Calculated properties

Compound, Space group, System, experiment, Method, Remark, Result
CaCr₂O₆, C2/m, -, -, BLYP, -, max. atomic spin moment m_s 0.959 μB
Ba₂Pd₃AuSn₄, P4̄m2, "neutral Sn vacancy defect (site 1 of 3), 30-atom cell, μ_i = μ_i(pure element)", -, HSE06 hybrid DFT, doubtful: it includes the strain energy of another functional's geometry, ΔE_f 1.79 eV
Pd₆Ge₂S, P6̄2m, "substitutional Mn impurity at the Pd site (4-fold site), 8.33% Mn doping", -, r2SCAN meta-GGA, -, DOS near E_F (about ±0.4 eV) 0.394 states/eV per atom; spin polarization near E_F -4.88 %; total magnetic moment per cell 2.257 μB; max. atomic spin moment m_s 3.039 μB
(110) CaPtAs surface, Pmc2₁, thickness t = 11.7 Å, -, vdW-DF2, doubtful: it includes the strain energy of another functional's geometry, surface energy 1.04 J m-2
(112̄0) V₂ZnN surface, R3̄m, thickness t = 5.7 Å, -, PET-OMat-S (machine-learned potential), -, surface energy 2.10 J m-2
(101̄1) Pd₂AuBi₄ surface, R3̄m, thickness t = 3.9 Å, -, HSE06 hybrid DFT, doubtful: it includes the strain energy of another functional's geometry, surface energy 0.28 J m-2
Y5ScAl4, P4/mmm, -, -, PET-MAD-S 1.6 (machine-learned potential), without LO-TO splitting, highest-frequency Γ mode without LO–TO splitting 238 cm^-1
(100) La₅IrGa₂ surface, Pbam, thickness t = 15.8 Å, -, r2SCAN meta-GGA, -, average distance from each atom to its closest neighbor 2.969 Å; extent of the slab's atomic coordinates along the surface normal 15.01 Å; smallest interatomic separation 2.669 Å
(100) ScTi₂PtN surface, I4/mcm, thickness t = 5.7 Å, -, HSE06 hybrid DFT, -, WF 2.95 eV
HfPtPd₂, P4/mmm, -, -, rMS-RPBEl, -, DOS near E_F (about ±0.4 eV) 0.259 states/eV per atom
Nb₂WS₄Se₂, Cm, "freestanding sheet, thickness of 2 layers", -, HSE06+D3(BJ), doubtful, WF 6.20 eV
(100) Co₂Pt₂Ni₇ surface, C2/m, thickness t = 11.4 Å, -, DFT (PBEsol), -, surface energy 2.74 J m-2
MnAu2Ag, I-4m2, -, -, SevenNet-l3i5 (machine-learned potential), without LO-TO splitting, highest-frequency Γ mode without LO–TO splitting 153 cm^-1
InGaS2, Cm, -, -, mBEEF, -, conduction-band effective mass 0.37 m_e
ordered Zr₀.₅Ti₁.₅N, Amm2, "neutral N vacancy defect (next to 5 Ti and 1 Zr), 24-atom cell, μ_i = μ_i(pure element)", -, r2SCAN+D3(BJ)-ATM+SOC, -, ΔE_f 4.59 eV
(100) aluminum antimonide surface, P4₂/mnm, thickness t = 18.7 Å, AlSb (F-43m): ionisation energy = 5.2 eV, HSE06 hybrid DFT, -, ionization potential (IP) 5.49 eV
wurtzite-stannite Li₂CdGeS₄, -, "neutral Li on the Ge site, supercell size: 32 atoms", -, DFT (PBEsol), -, total magnetic moment per cell 1 μB; max. atomic spin moment m_s 0.223 μB
Sc₄BiAsSe₂, P2/m, "neutral As vacancy defect, 32-atom cell, μ_i = μ_i(pure element)", -, SevenNet-l3i5 (machine-learned potential), -, ΔE_f 3.48 eV
Sc₆MnAs₂, P6̄2m, -, -, PBEsol+DMFT, -, maximum long-time d-shell magnetic moment in the paramagnetic phase 0.190 μB; largest instantaneous d-shell moment m_inst 2.090 μB; mass enhancement m*/m 1.037
(100) Pb₄SnSe₅ surface, C2/m, thickness t = 18.6 Å, -, r2SCAN meta-GGA, -, ionization potential (IP) 4.43 eV
TlAsTe2, R3m, "neutral Te-on-Tl antisite, 28-atom cell, from the pure elements", -, HSE06 hybrid DFT, doubtful: it includes the strain energy of another functional's geometry, ΔE_f 1.04 eV
(100) Sr₂NiO₃Cl surface, P4/nmm, thickness t = 3.8 Å, -, HSE06 hybrid DFT, -, ionization potential (IP) 6.19 eV
IrSnS₄, C2/m, "freestanding sheet, thickness of 2 layers", -, rVV10, -, DOS near E_F (about ±0.2 eV) 0.648 states/eV per atom
(001) NpS₂ surface, P4/nmm, thickness t = 7.5 Å, -, HISS, -, max. atomic spin moment m_s 3.605 μB
Hg₃STe₂, Imm2, -, -, r2SCAN+D4, -, volume 31.7 Å³ per atom
ordered Hf₀.₅Ti₀.₅Zr₂Ga₂, P4/m, -, -, WC, doubtful: it includes the strain energy of another functional's geometry, ΔE_mix vs. P4/mbm HfZr₂Ga₂ and P4/mbm TiZr₂Ga₂ 3.829 meV atom⁻¹
SrY2Te4, P2/m, "neutral Y vacancy (site 1 of 2), 28-atom cell, from the pure elements", -, mBEEF, doubtful: it includes the strain energy of another functional's geometry, ΔE_f 6.38 eV
Sc₅Ir₄Pd, P4/mmm, -, -, PET-OMAD-S (machine-learned potential), -, elastic tensor component C44 76.45 GPa; Hill-averaged Poisson ratio 0.329; longitudinal sound speed in the polycrystalline material 4.524 km s⁻¹; transverse elastic wave velocity in the polycrystal 2.282 km s⁻¹; θ_D^el 299.5 K
δ-AuSn, -, "substitutional W impurity at the Au site, 1 of 16 replaced", -, r2SCAN+D3(BJ)-ATM, -, substitutional energy 2.47 eV
VH₄O₂ICl, Cm, -, -, LDA+U, not the ground state, volume 13.9 Å³ per atom
TaNb₂N₃, Imm2, -, -, TPSS, -, DOS near E_F (about ±0.4 eV) 0.124 states/eV per atom
Sr₂CoVO₆, Fm3̄m, -, -, r2SCAN meta-GGA, -, B_0 194 GPa